1. Ba2CdSb2 in Ibam, #72, neutral cadmium antisite on the barium site, 30-site supercell: r2SCAN mean outward NN displacement Δr around the defect -0.176 Å, largest atomic shift in the host crystal 1.064 Å
2. Sr3Ni4Ge4 in I-43m, neutral Ge-on-Ni antisite, 33-atom cell: r2SCAN mean outward NN displacement Δr around the defect 0.127 Å, largest atomic shift in the host crystal 0.276 Å